Relaxed structures from a DFT study of these cases:
- H2 adsorbed on amorphous MoO3 with 4.1 OH per nm² (a model of molybdenum's native oxide), carrying the product of O-H* + Ru(tmm)(CO)3 → O-Ru(CO)3(tmm·H)*
- the reaction Ru(CO)3(tmm·H)* + H2 → RuH(CO)3* + tmm·H2 on amorphous MoO3 with 4.1 OH per nm² (a model of molybdenum's native oxide), carrying the product of O-H* + Ru(tmm)(CO)3 → O-Ru(CO)3(tmm·H)*
- the reaction Ru(CO)3(tmm·H)* + H2 → Ru(CO)2(tmm·H)(H2)* + CO on amorphous MoO3 with 4.1 OH per nm² (a model of molybdenum's native oxide), carrying the product of O-H* + Ru(tmm)(CO)3 → O-Ru(CO)3(tmm·H)*
- the reaction Ru(CO)3(tmm·H)* + H2 → RuH(CO)3(tmm·H)* + H* (with that H on an atom that held the fragment) on amorphous MoO3 with 4.1 OH per nm² (a model of molybdenum's native oxide), carrying the product of O-H* + Ru(tmm)(CO)3 → O-Ru(CO)3(tmm·H)*

They can include metastable forms and reference structures, such as a clean host or a free molecule. Learned potentials proposed many of the starting structures, and made any amorphous part.

A slab (C7H14Mo24O78Ru), relaxed in r2SCAN+rVV10 with the first 43 atoms held:
124
Lattice="13 0 0 -6.5 11.2583 0 0 0 30" pbc="T T F"
O -2.15 4.494 6
O -0.95 9.185 7.228
O 8.567 1.091 7.396
Mo -2.117 4.834 7.626
O -1.539 6.527 7.747
O 6.435 5.624 7.984
O 9.152 5.327 8.115
O -0.499 4.086 8.322
O 10.257 3.019 8.43
O 5.812 8.746 8.506
O 2.169 2.164 8.592
O 3.189 4.625 8.637
Mo -1.074 8.255 8.609
O 0.763 7.199 8.722
Mo 8.962 1.84 8.828
O 2.924 8.847 8.979
O 7.749 3.328 9.081
Mo 7.602 5.463 9.164
O -2.623 8.65 9.317
O 4.824 2.537 9.488
Mo 2.947 3.269 9.6
O 0.022 9.267 9.84
O 9.829 0.616 9.915
O -0.38 1.605 9.936
O 7.693 7.056 9.885
Mo 1.635 8.255 9.87
Mo -0.29 3.282 9.985
O -5.095 9.765 10.029
O 7.378 1.193 10.089
Mo 6.277 8.704 10.109
O -2.503 11.09 10.23
Mo 6.331 2.698 10.397
O 1.331 3.843 10.587
O 6.424 4.612 10.554
O -1.199 6.78 10.633
O 5.244 7.024 10.683
O 5.21 9.742 10.908
Mo -3.538 9.984 10.949
O 9.081 5.018 10.977
O -1.529 3.874 11.064
O 2.178 7.141 11.236
O 3.85 4.557 11.278
O 2.118 9.838 11.312
O 3.028 2.053 11.45
Mo 9.023 0.251 11.622
O 9.073 2.453 11.706
Mo 4.911 5.759 11.883
O -2.7 8.598 11.974
O 5.965 2.444 12.055
Mo 9.677 4.041 12.278
Mo -1.504 7.236 12.257
O 7.197 8.266 12.31
O -4.083 10.902 12.351
O 10.321 0.202 12.666
O 7.528 0.515 12.84
O 0.164 7.729 12.773
O -2.138 5.754 12.938
O 0.835 2.032 13.033
Mo 2.733 1.695 13.13
O 6.133 5.121 13.086
O 3.917 6.656 13.075
Mo 1.946 7.031 13.214
O 11.101 3.089 13.505
O 4.558 0.738 13.617
O 8.627 4.4 13.624
O 1.469 5.533 13.812
O 3.315 3.082 13.879
Mo 6.282 1.176 13.981
Mo 7.095 8.395 14.044
Mo -0.536 2.257 14.273
O -1.871 8.043 14.435
O 2.191 8.12 14.508
O 5.682 9.295 14.497
O 6.571 2.86 14.623
O 7.138 6.732 14.824
O -4.494 9.154 14.771
O 2.135 0.76 14.903
Mo 6.726 4.762 14.9
O 11.955 0.728 14.958
H 2.857 9.509 14.999
H -2.238 10.761 14.957
O 6.579 0.234 15.337
O 3.252 10.353 15.344
O 0.051 3.242 15.531
O 5.299 4.935 15.737
H -0.826 4.732 15.812
O -2.465 10.398 15.839
H 8.488 6.884 15.855
O -1.563 5.362 15.979
Mo -2.477 8.389 16.008
O 7.978 4.67 16.22
O -3.645 6.862 16.323
Mo 4.836 10.411 16.28
Mo -4.405 11.054 16.41
O 10.151 2.997 16.51
O -6.126 10.657 16.644
Mo 9.886 4.656 16.739
O 4.869 8.908 17.046
O -1.215 8.112 17.063
O -3.85 9.309 17.382
O 10.819 0.243 17.548
O 2.444 0.895 17.626
O 7.425 1.938 17.552
H -4.571 8.763 17.713
C 8.225 1.338 18.091
H 0.583 4.718 18.303
H -0.52 2.044 18.409
O 9.94 4.895 18.413
H 0.042 5.216 18.409
O 2.009 8.79 18.559
C 2.405 9.836 18.75
H 0.076 0.443 18.895
Ru 9.51 0.37 19.173
C -0.338 1.381 19.254
H 10.623 3.102 19.579
H 0.414 1.857 19.892
C 11.444 1.181 20.097
C 10.473 2.199 20.157
H 5.343 10.356 20.442
C 8.335 0.417 20.609
C 4.655 11.167 20.65
H 9.857 2.317 21.041
O 7.617 0.434 21.498
H 4.129 11.09 21.595

A slab (C7H12Mo24O78Ru), relaxed in r2SCAN+rVV10 with the first 43 atoms held:
122
Lattice="13 0 0 -6.5 11.2583 0 0 0 30" pbc="T T F"
O -2.15 4.494 6
O -0.95 9.185 7.228
O 8.567 1.091 7.396
Mo -2.117 4.834 7.626
O -1.539 6.527 7.747
O 6.435 5.624 7.984
O 9.152 5.327 8.115
O -0.499 4.086 8.322
O 10.257 3.019 8.43
O 5.812 8.746 8.506
O 2.169 2.164 8.592
O 3.189 4.625 8.637
Mo -1.074 8.255 8.609
O 0.763 7.199 8.722
Mo 8.962 1.84 8.828
O 2.924 8.847 8.979
O 7.749 3.328 9.081
Mo 7.602 5.463 9.164
O -2.623 8.65 9.317
O 4.824 2.537 9.488
Mo 2.947 3.269 9.6
O 0.022 9.267 9.84
O 9.829 0.616 9.915
O -0.38 1.605 9.936
O 7.693 7.056 9.885
Mo 1.635 8.255 9.87
Mo -0.29 3.282 9.985
O -5.095 9.765 10.029
O 7.378 1.193 10.089
Mo 6.277 8.704 10.109
O -2.503 11.09 10.23
Mo 6.331 2.698 10.397
O 1.331 3.843 10.587
O 6.424 4.612 10.554
O -1.199 6.78 10.633
O 5.244 7.024 10.683
O 5.21 9.742 10.908
Mo -3.538 9.984 10.949
O 9.081 5.018 10.977
O -1.529 3.874 11.064
O 2.178 7.141 11.236
O 3.85 4.557 11.278
O 2.118 9.838 11.312
O 3.033 2.052 11.45
Mo 9.02 0.253 11.622
O 9.068 2.453 11.708
Mo 4.909 5.76 11.882
O -2.696 8.602 11.977
O 5.968 2.439 12.055
Mo 9.672 4.041 12.28
Mo -1.502 7.237 12.257
O 7.209 8.267 12.302
O -4.082 10.904 12.351
O 10.323 0.205 12.659
O 0.166 7.731 12.774
O 7.531 0.511 12.853
O -2.139 5.758 12.941
O 0.843 2.046 13.03
Mo 2.738 1.695 13.13
O 6.131 5.124 13.082
O 3.915 6.657 13.075
Mo 1.945 7.025 13.213
O 11.104 3.098 13.496
O 4.567 0.729 13.625
O 8.622 4.403 13.624
O 1.466 5.523 13.8
O 3.33 3.077 13.879
Mo 6.286 1.176 13.993
Mo 7.104 8.397 14.037
Mo -0.531 2.27 14.266
O -1.869 8.035 14.444
O 2.19 8.104 14.517
O 5.697 9.306 14.487
O 6.562 2.867 14.621
O 7.129 6.737 14.819
O -4.484 9.146 14.771
O 11.962 0.736 14.942
O 2.134 0.759 14.897
Mo 6.713 4.767 14.902
H 2.891 9.485 14.961
H -2.248 10.757 14.952
O 3.281 10.333 15.302
O 6.589 0.256 15.366
O 0.052 3.254 15.525
O 5.284 4.944 15.734
O -2.472 10.396 15.836
H -0.822 4.727 15.855
H 8.478 6.877 15.867
Mo -2.493 8.388 16.009
O -1.548 5.362 16.053
O 7.96 4.682 16.219
O -3.653 6.853 16.332
Mo 4.852 10.422 16.261
O 10.117 2.994 16.45
Mo -4.406 11.066 16.413
O -6.133 10.686 16.65
Mo 9.874 4.646 16.747
O 4.879 8.924 17.044
O -1.243 8.12 17.079
O -3.869 9.315 17.381
O 10.771 0.258 17.503
O 2.47 0.91 17.617
O 7.456 2.107 17.705
H -4.598 8.778 17.71
O 1.537 8.915 17.806
C 8.207 1.402 18.191
C 2.055 9.826 18.227
O 9.892 4.81 18.428
Ru 9.377 0.248 19.026
H 0.189 2.185 19.154
H 10.713 2.649 19.178
C -0.033 1.246 19.646
H 0.787 0.549 19.769
C 10.551 1.823 19.865
C 11.736 0.962 20.072
H 4.189 10.251 20.098
C 8.245 0.275 20.505
C 4.906 10.883 20.695
H 10.105 2.185 20.793
H 5.777 10.229 20.751
O 7.571 0.309 21.428
H 4.454 10.984 21.684

A slab (C7H14Mo24O78Ru), relaxed in r2SCAN+rVV10 with the first 43 atoms held:
124
Lattice="13 0 0 -6.5 11.2583 0 0 0 30" pbc="T T F"
O -2.15 4.494 6
O -0.95 9.185 7.228
O 8.567 1.091 7.396
Mo -2.117 4.834 7.626
O -1.539 6.527 7.747
O 6.435 5.624 7.984
O 9.152 5.327 8.115
O -0.499 4.086 8.322
O 10.257 3.019 8.43
O 5.812 8.746 8.506
O 2.169 2.164 8.592
O 3.189 4.625 8.637
Mo -1.074 8.255 8.609
O 0.763 7.199 8.722
Mo 8.962 1.84 8.828
O 2.924 8.847 8.979
O 7.749 3.328 9.081
Mo 7.602 5.463 9.164
O -2.623 8.65 9.317
O 4.824 2.537 9.488
Mo 2.947 3.269 9.6
O 0.022 9.267 9.84
O 9.829 0.616 9.915
O -0.38 1.605 9.936
O 7.693 7.056 9.885
Mo 1.635 8.255 9.87
Mo -0.29 3.282 9.985
O -5.095 9.765 10.029
O 7.378 1.193 10.089
Mo 6.277 8.704 10.109
O -2.503 11.09 10.23
Mo 6.331 2.698 10.397
O 1.331 3.843 10.587
O 6.424 4.612 10.554
O -1.199 6.78 10.633
O 5.244 7.024 10.683
O 5.21 9.742 10.908
Mo -3.538 9.984 10.949
O 9.081 5.018 10.977
O -1.529 3.874 11.064
O 2.178 7.141 11.236
O 3.85 4.557 11.278
O 2.118 9.838 11.312
O 3.05 2.05 11.451
Mo 9.038 0.248 11.628
O 9.107 2.449 11.701
Mo 4.9 5.768 11.894
O -2.714 8.585 11.982
O 5.973 2.429 12.052
Mo 9.683 4.044 12.273
Mo -1.504 7.234 12.256
O 7.136 8.272 12.4
O -4.089 10.891 12.35
O 10.342 0.185 12.67
O 7.576 0.527 12.849
O 0.157 7.762 12.757
O -2.124 5.739 12.931
O 0.858 1.976 13.025
Mo 2.801 1.692 13.132
O 6.114 5.173 13.078
O 3.894 6.698 13.091
Mo 1.967 7.108 13.213
O 11.14 3.083 13.495
O 4.538 0.748 13.621
O 8.618 4.385 13.613
O 3.285 3.119 13.872
O 1.463 5.645 13.866
Mo 6.302 1.148 13.999
Mo 7.097 8.359 14.129
Mo -0.498 2.243 14.239
O -1.895 7.987 14.463
O 2.178 8.275 14.469
O 6.594 2.774 14.65
O 5.655 9.237 14.727
O -4.496 9.163 14.765
O 11.965 0.711 14.949
O 2.175 0.765 14.936
Mo 6.749 4.75 14.909
O 7.217 6.731 14.903
H -2.204 10.697 14.947
H 2.745 9.468 15.035
O 6.565 0.135 15.317
O 3.298 10.265 15.411
O 0.114 3.228 15.486
H -0.866 4.695 15.719
O 5.347 4.893 15.783
O -2.449 10.346 15.827
O -1.627 5.282 15.917
H 8.541 6.835 16.008
Mo -2.43 8.326 16.064
Mo 4.898 10.393 16.202
O 8.107 4.545 16.266
Mo -4.341 11.045 16.42
O 10.31 2.829 16.518
O -3.589 6.835 16.469
O -6.071 10.658 16.658
Mo 9.892 4.498 16.76
H 10.738 1.474 17.031
O -1.122 8.072 17.065
O 11.021 0.579 17.436
O 4.865 9.198 17.385
O -3.789 9.3 17.4
O 2.506 0.878 17.656
H -4.475 8.771 17.819
H 0.497 1.883 18.086
H -0.941 3.044 18.134
O 10.002 4.74 18.434
C -0.19 2.48 18.671
Ru 11.378 0.807 19.534
H 10.218 1.943 19.492
C 6.359 10.701 19.569
O 7.156 9.908 19.73
C 3.466 10.856 19.808
C 0.203 2.927 19.933
H 1.846 1.534 20.047
O 2.586 10.15 19.957
H -1.389 4.388 20.096
C 1.443 2.391 20.582
H 2.206 3.175 20.569
C -0.507 3.966 20.563
C 11.46 1.144 21.356
H -0.178 4.354 21.519
H 1.271 2.134 21.629
O 11.471 1.354 22.481

A slab (C7H14Mo24O78Ru), relaxed in r2SCAN+rVV10 with the first 43 atoms held:
124
Lattice="13 0 0 -6.5 11.2583 0 0 0 30" pbc="T T F"
O -2.15 4.494 6
O -0.95 9.185 7.228
O 8.567 1.091 7.396
Mo -2.117 4.834 7.626
O -1.539 6.527 7.747
O 6.435 5.624 7.984
O 9.152 5.327 8.115
O -0.499 4.086 8.322
O 10.257 3.019 8.43
O 5.812 8.746 8.506
O 2.169 2.164 8.592
O 3.189 4.625 8.637
Mo -1.074 8.255 8.609
O 0.763 7.199 8.722
Mo 8.962 1.84 8.828
O 2.924 8.847 8.979
O 7.749 3.328 9.081
Mo 7.602 5.463 9.164
O -2.623 8.65 9.317
O 4.824 2.537 9.488
Mo 2.947 3.269 9.6
O 0.022 9.267 9.84
O 9.829 0.616 9.915
O -0.38 1.605 9.936
O 7.693 7.056 9.885
Mo 1.635 8.255 9.87
Mo -0.29 3.282 9.985
O -5.095 9.765 10.029
O 7.378 1.193 10.089
Mo 6.277 8.704 10.109
O -2.503 11.09 10.23
Mo 6.331 2.698 10.397
O 1.331 3.843 10.587
O 6.424 4.612 10.554
O -1.199 6.78 10.633
O 5.244 7.024 10.683
O 5.21 9.742 10.908
Mo -3.538 9.984 10.949
O 9.081 5.018 10.977
O -1.529 3.874 11.064
O 2.178 7.141 11.236
O 3.85 4.557 11.278
O 2.118 9.838 11.312
O 3.027 2.053 11.45
Mo 9.021 0.252 11.622
O 9.072 2.454 11.707
Mo 4.91 5.759 11.883
O -2.699 8.599 11.974
O 5.966 2.443 12.055
Mo 9.674 4.041 12.279
Mo -1.504 7.236 12.257
O 7.199 8.267 12.309
O -4.084 10.903 12.35
O 10.32 0.203 12.665
O 7.527 0.514 12.842
O 0.164 7.728 12.773
O -2.14 5.755 12.94
O 0.831 2.033 13.032
Mo 2.73 1.695 13.129
O 6.128 5.12 13.088
O 3.915 6.657 13.075
Mo 1.945 7.024 13.213
O 11.098 3.093 13.506
O 4.557 0.737 13.617
O 8.62 4.401 13.622
O 1.467 5.519 13.794
O 3.313 3.081 13.88
Mo 6.28 1.175 13.982
Mo 7.095 8.395 14.043
Mo -0.539 2.258 14.273
O -1.87 8.044 14.434
O 2.184 8.101 14.52
O 5.682 9.294 14.496
O 6.57 2.859 14.623
O 7.14 6.731 14.823
O -4.494 9.154 14.771
O 2.129 0.759 14.9
Mo 6.728 4.761 14.903
H -2.245 10.764 14.949
O 11.949 0.729 14.957
H 2.853 9.495 15.004
O 6.576 0.233 15.339
O 3.248 10.341 15.342
O 0.05 3.241 15.531
O 5.304 4.934 15.744
H -0.814 4.74 15.834
O -2.468 10.402 15.833
H 8.494 6.886 15.857
O -1.55 5.367 16.012
Mo -2.474 8.394 16.007
O 7.985 4.671 16.218
O -3.639 6.863 16.325
Mo 4.833 10.407 16.277
Mo -4.409 11.054 16.408
O 10.158 3.003 16.522
O -6.13 10.656 16.643
H 1.567 5.686 16.665
Mo 9.89 4.662 16.754
H 1.138 6.247 16.899
O 4.869 8.905 17.045
O -1.208 8.125 17.06
O -3.849 9.31 17.38
O 10.813 0.239 17.545
O 7.424 1.939 17.547
O 2.441 0.897 17.623
H -4.567 8.763 17.713
C 8.22 1.335 18.088
H -0.526 2.046 18.42
O 9.924 4.894 18.429
O 1.993 8.788 18.548
C 2.395 9.832 18.741
H 0.065 0.438 18.889
Ru 9.502 0.362 19.17
C -0.346 1.374 19.259
H 10.615 3.093 19.591
H 0.409 1.839 19.901
C 11.435 1.17 20.099
C 10.465 2.186 20.164
H 5.333 10.341 20.433
C 8.326 0.406 20.604
C 4.645 11.152 20.645
H 9.847 2.299 21.047
O 7.607 0.422 21.493
H 4.121 11.071 21.59

A slab (C7H14Mo24O78Ru), relaxed in r2SCAN+rVV10 with the first 43 atoms held:
124
Lattice="13 0 0 -6.5 11.2583 0 0 0 30" pbc="T T F"
O -2.15 4.494 6
O -0.95 9.185 7.228
O 8.567 1.091 7.396
Mo -2.117 4.834 7.626
O -1.539 6.527 7.747
O 6.435 5.624 7.984
O 9.152 5.327 8.115
O -0.499 4.086 8.322
O 10.257 3.019 8.43
O 5.812 8.746 8.506
O 2.169 2.164 8.592
O 3.189 4.625 8.637
Mo -1.074 8.255 8.609
O 0.763 7.199 8.722
Mo 8.962 1.84 8.828
O 2.924 8.847 8.979
O 7.749 3.328 9.081
Mo 7.602 5.463 9.164
O -2.623 8.65 9.317
O 4.824 2.537 9.488
Mo 2.947 3.269 9.6
O 0.022 9.267 9.84
O 9.829 0.616 9.915
O -0.38 1.605 9.936
O 7.693 7.056 9.885
Mo 1.635 8.255 9.87
Mo -0.29 3.282 9.985
O -5.095 9.765 10.029
O 7.378 1.193 10.089
Mo 6.277 8.704 10.109
O -2.503 11.09 10.23
Mo 6.331 2.698 10.397
O 1.331 3.843 10.587
O 6.424 4.612 10.554
O -1.199 6.78 10.633
O 5.244 7.024 10.683
O 5.21 9.742 10.908
Mo -3.538 9.984 10.949
O 9.081 5.018 10.977
O -1.529 3.874 11.064
O 2.178 7.141 11.236
O 3.85 4.557 11.278
O 2.118 9.838 11.312
O 3.027 2.052 11.449
Mo 9.021 0.252 11.622
O 9.072 2.454 11.707
Mo 4.91 5.759 11.884
O -2.7 8.598 11.974
O 5.966 2.443 12.055
Mo 9.675 4.041 12.279
Mo -1.504 7.236 12.257
O 7.197 8.267 12.309
O -4.084 10.903 12.351
O 10.32 0.203 12.665
O 7.527 0.513 12.842
O 0.164 7.73 12.771
O -2.139 5.755 12.938
O 0.832 2.034 13.03
Mo 2.731 1.696 13.128
O 6.129 5.12 13.088
O 3.916 6.657 13.075
Mo 1.947 7.034 13.214
O 11.099 3.092 13.504
O 4.557 0.738 13.618
O 8.621 4.402 13.622
O 1.468 5.537 13.816
O 3.314 3.081 13.878
Mo 6.281 1.175 13.982
Mo 7.093 8.396 14.043
Mo -0.538 2.259 14.272
O -1.87 8.045 14.432
O 2.191 8.126 14.507
O 5.68 9.295 14.496
O 6.573 2.859 14.622
O 7.139 6.732 14.822
O -4.496 9.154 14.77
O 2.128 0.761 14.899
Mo 6.732 4.761 14.901
H -2.248 10.764 14.945
O 11.954 0.731 14.958
H 2.853 9.515 15.001
O 6.576 0.235 15.341
O 3.25 10.358 15.347
O 0.052 3.245 15.528
O 5.308 4.932 15.744
H -0.818 4.737 15.813
O -2.472 10.401 15.828
H 8.493 6.887 15.854
O -1.553 5.369 15.983
Mo -2.476 8.395 16.005
O 7.988 4.672 16.216
O -3.64 6.865 16.323
Mo 4.835 10.411 16.281
Mo -4.408 11.056 16.407
O 10.165 3.004 16.512
O -6.128 10.655 16.642
Mo 9.896 4.663 16.742
O 4.866 8.906 17.043
O -1.213 8.125 17.06
O -3.848 9.313 17.38
O 10.824 0.242 17.552
O 2.442 0.899 17.622
O 7.452 1.964 17.551
H -4.568 8.766 17.713
C 8.241 1.351 18.091
H 0.51 4.586 18.301
H -0.491 2.004 18.424
O 9.947 4.9 18.416
H -0.042 5.022 18.543
O 1.996 8.8 18.56
C 2.399 9.843 18.754
H 0.081 0.397 18.919
Ru 9.514 0.373 19.177
C -0.322 1.342 19.273
H 10.66 3.091 19.575
H 0.433 1.811 19.912
C 11.452 1.163 20.11
C 10.494 2.193 20.157
H 5.325 10.335 20.467
C 8.334 0.432 20.608
C 4.645 11.155 20.666
H 9.873 2.324 21.036
O 7.612 0.456 21.494
H 4.113 11.089 21.608

A slab (C7H14Mo24O78Ru), relaxed in r2SCAN+rVV10 with the first 43 atoms held:
124
Lattice="13 0 0 -6.5 11.2583 0 0 0 30" pbc="T T F"
O -2.15 4.494 6
O -0.95 9.185 7.228
O 8.567 1.091 7.396
Mo -2.117 4.834 7.626
O -1.539 6.527 7.747
O 6.435 5.624 7.984
O 9.152 5.327 8.115
O -0.499 4.086 8.322
O 10.257 3.019 8.43
O 5.812 8.746 8.506
O 2.169 2.164 8.592
O 3.189 4.625 8.637
Mo -1.074 8.255 8.609
O 0.763 7.199 8.722
Mo 8.962 1.84 8.828
O 2.924 8.847 8.979
O 7.749 3.328 9.081
Mo 7.602 5.463 9.164
O -2.623 8.65 9.317
O 4.824 2.537 9.488
Mo 2.947 3.269 9.6
O 0.022 9.267 9.84
O 9.829 0.616 9.915
O -0.38 1.605 9.936
O 7.693 7.056 9.885
Mo 1.635 8.255 9.87
Mo -0.29 3.282 9.985
O -5.095 9.765 10.029
O 7.378 1.193 10.089
Mo 6.277 8.704 10.109
O -2.503 11.09 10.23
Mo 6.331 2.698 10.397
O 1.331 3.843 10.587
O 6.424 4.612 10.554
O -1.199 6.78 10.633
O 5.244 7.024 10.683
O 5.21 9.742 10.908
Mo -3.538 9.984 10.949
O 9.081 5.018 10.977
O -1.529 3.874 11.064
O 2.178 7.141 11.236
O 3.85 4.557 11.278
O 2.118 9.838 11.312
O 3.027 2.052 11.449
Mo 9.021 0.252 11.622
O 9.072 2.454 11.707
Mo 4.91 5.759 11.884
O -2.7 8.598 11.973
O 5.965 2.443 12.055
Mo 9.674 4.041 12.279
Mo -1.504 7.235 12.257
O 7.198 8.267 12.308
O -4.084 10.903 12.35
O 10.321 0.203 12.665
O 7.527 0.513 12.841
O 0.163 7.729 12.772
O -2.14 5.754 12.938
O 0.831 2.033 13.029
Mo 2.73 1.696 13.129
O 6.128 5.12 13.088
O 3.916 6.657 13.075
Mo 1.946 7.032 13.214
O 11.098 3.092 13.504
O 4.556 0.739 13.618
O 8.62 4.401 13.622
O 1.468 5.535 13.814
O 3.312 3.082 13.878
Mo 6.281 1.175 13.982
Mo 7.094 8.396 14.043
Mo -0.538 2.258 14.271
O -1.871 8.045 14.432
O 2.189 8.123 14.508
O 5.68 9.295 14.494
O 6.574 2.859 14.622
O 7.141 6.732 14.822
O -4.496 9.155 14.77
O 2.127 0.761 14.899
Mo 6.733 4.761 14.901
H -2.248 10.766 14.946
O 11.953 0.731 14.958
H 2.853 9.513 14.999
O 6.576 0.233 15.339
O 3.25 10.356 15.344
O 0.053 3.245 15.526
O 5.309 4.932 15.745
H -0.818 4.738 15.809
O -2.471 10.404 15.83
H 8.493 6.888 15.855
O -1.554 5.369 15.978
Mo -2.476 8.396 16.005
O 7.989 4.671 16.218
O -3.64 6.866 16.325
Mo 4.835 10.41 16.279
Mo -4.409 11.057 16.407
O 10.165 3.003 16.513
O -6.129 10.655 16.642
Mo 9.897 4.662 16.742
O 4.866 8.905 17.041
O -1.212 8.126 17.058
O -3.848 9.314 17.38
O 7.439 1.946 17.544
O 10.82 0.238 17.551
O 2.439 0.9 17.622
H -4.567 8.767 17.714
C 8.23 1.337 18.086
H 0.516 4.537 18.216
H -0.503 1.994 18.428
O 9.951 4.899 18.417
O 1.995 8.785 18.55
H 0.002 4.951 18.558
C 2.395 9.829 18.744
H 0.074 0.39 18.928
Ru 9.505 0.36 19.173
C -0.333 1.334 19.278
H 10.647 3.08 19.578
H 0.418 1.808 19.918
C 11.44 1.152 20.112
C 10.48 2.18 20.158
H 5.313 10.323 20.466
C 8.321 0.411 20.6
C 4.632 11.142 20.666
H 9.856 2.308 21.035
O 7.597 0.428 21.485
H 4.098 11.074 21.606

A slab (C7H14Mo24O78Ru), relaxed in r2SCAN+rVV10 with the first 43 atoms held:
124
Lattice="13 0 0 -6.5 11.2583 0 0 0 30" pbc="T T F"
O -2.15 4.494 6
O -0.95 9.185 7.228
O 8.567 1.091 7.396
Mo -2.117 4.834 7.626
O -1.539 6.527 7.747
O 6.435 5.624 7.984
O 9.152 5.327 8.115
O -0.499 4.086 8.322
O 10.257 3.019 8.43
O 5.812 8.746 8.506
O 2.169 2.164 8.592
O 3.189 4.625 8.637
Mo -1.074 8.255 8.609
O 0.763 7.199 8.722
Mo 8.962 1.84 8.828
O 2.924 8.847 8.979
O 7.749 3.328 9.081
Mo 7.602 5.463 9.164
O -2.623 8.65 9.317
O 4.824 2.537 9.488
Mo 2.947 3.269 9.6
O 0.022 9.267 9.84
O 9.829 0.616 9.915
O -0.38 1.605 9.936
O 7.693 7.056 9.885
Mo 1.635 8.255 9.87
Mo -0.29 3.282 9.985
O -5.095 9.765 10.029
O 7.378 1.193 10.089
Mo 6.277 8.704 10.109
O -2.503 11.09 10.23
Mo 6.331 2.698 10.397
O 1.331 3.843 10.587
O 6.424 4.612 10.554
O -1.199 6.78 10.633
O 5.244 7.024 10.683
O 5.21 9.742 10.908
Mo -3.538 9.984 10.949
O 9.081 5.018 10.977
O -1.529 3.874 11.064
O 2.178 7.141 11.236
O 3.85 4.557 11.278
O 2.118 9.838 11.312
O 3.028 2.052 11.449
Mo 9.021 0.252 11.622
O 9.071 2.453 11.706
Mo 4.91 5.76 11.884
O -2.7 8.598 11.974
O 5.966 2.443 12.055
Mo 9.674 4.041 12.279
Mo -1.504 7.235 12.257
O 7.197 8.266 12.309
O -4.084 10.903 12.351
O 10.321 0.203 12.664
O 7.528 0.513 12.843
O 0.163 7.73 12.772
O -2.139 5.754 12.94
O 0.833 2.037 13.029
Mo 2.732 1.696 13.129
O 6.128 5.121 13.088
O 3.915 6.658 13.075
Mo 1.946 7.032 13.214
O 11.098 3.092 13.503
O 4.557 0.737 13.618
O 8.62 4.401 13.621
O 1.467 5.534 13.811
O 3.316 3.082 13.877
Mo 6.282 1.175 13.984
Mo 7.094 8.395 14.043
Mo -0.537 2.26 14.27
O -1.87 8.041 14.433
O 2.189 8.122 14.509
O 5.68 9.294 14.497
O 6.573 2.86 14.622
O 7.141 6.732 14.823
O -4.496 9.154 14.769
O 2.128 0.762 14.899
Mo 6.732 4.762 14.901
H -2.25 10.764 14.941
O 11.955 0.73 14.953
H 2.854 9.511 14.998
O 6.577 0.238 15.344
O 3.25 10.355 15.342
O 0.05 3.244 15.528
O 5.309 4.933 15.745
H -0.815 4.729 15.83
O -2.473 10.401 15.825
H 8.497 6.883 15.858
O -1.538 5.367 16.027
Mo -2.475 8.395 16.005
O 7.989 4.673 16.215
O -3.636 6.861 16.326
Mo 4.835 10.414 16.277
Mo -4.409 11.057 16.406
O 10.161 3.005 16.508
O -6.129 10.659 16.642
Mo 9.895 4.661 16.754
O 4.866 8.913 17.046
O -1.21 8.133 17.058
O -3.85 9.312 17.378
O 10.818 0.249 17.543
O 2.443 0.897 17.622
O 7.442 1.98 17.561
H -4.569 8.766 17.711
C 8.228 1.356 18.092
H -0.52 2.034 18.447
O 9.922 4.88 18.431
O 1.971 8.802 18.472
C 2.38 9.836 18.695
H 0.065 0.421 18.905
Ru 9.497 0.355 19.161
C -0.347 1.354 19.281
H 10.617 3.076 19.617
H 0.403 1.813 19.933
C 11.428 1.145 20.111
C 10.46 2.164 20.18
H 5.317 10.311 20.425
C 8.313 0.38 20.589
C 4.63 11.122 20.641
H 9.836 2.269 21.059
O 7.588 0.381 21.473
H 2.734 8.471 21.554
H 4.097 11.031 21.58
H 2.217 8.713 22.028
